First-principles data

HSE06 gives CaTiCl5 [C2/c] (remark: doubtful: it includes the strain energy of another functional's geometry) an enthalpy of formation of -2.1 eV atom⁻¹.